Calculated properties

Crystal, Space group, Case, Functional, Result
La2AgF8, C2/m, -, MS1, DOS within ~0.4 eV of EF 0.248 states/eV per atom
WSi3O8, "C222, no. 21", -, r²SCAN, DOS within ~0.4 eV of EF 0.456 states/eV per atom
AuCuSn2, P-3m1, "(10-10) surface, 11.0 Å film", HSE06, DOS within ~0.2 eV of EF 0.373 states/eV per atom
CrPO5, "Cc, no. 9", -, HSE06, calculated maximum gap around the Fermi energy 3.120 eV; calculated electronic gap between occupied and empty levels 3.120 eV; maximum atom-resolved spin moment 0.956 μ_B